Simulation summary

TASK predicts that a silicon vacancy close to the Si(110)/SiO2 interface (6.7 Å deep on the Si side of interface 1, 4 Si bonds at the site) (remark: one site in one model; the same calculation in HSE06 missed its lab check) has a (0/-1) charge transition level above the Si VBM of 0.62 eV.
HSE06 predicts that interstitial O near the interface of HfO2/SiO2 on Si(110) (0.7 Å into the amorphous SiO2 from interface 3, the second interface of SiO2 with HfO2, bonded to 1 Hf + 1 O at charge 0, bonded to 3 Hf at charge -2) (remark: one site in one model; one charge is only metastable; a lower state of another sort isn't counted; the defect moves or rebonds away from this site; its depth differs with its charge; this method missed its lab check) has a (-1/-2) charge transition level above the Si VBM of -1.44 eV, a CTL (-1/-2) depth below the Si CBM of 2.57 eV, an ε(-1/-2) − E_VBM, a-HfO2 of 1.14 eV, a (-1/-2) charge transition level below the CBM of amorphous HfO2 of 4.41 eV, an ε(-1/-2) − E_VBM, a-SiO2 of 1.84 eV and a (-1/-2) charge transition level below the CBM of amorphous SiO2 of 5.63 eV.